DFT results

At the r2SCAN+D3 level, Lu(NH$_3$)I$_3$ (Pm) shows a cell volume per atom of 26 Å³/atom.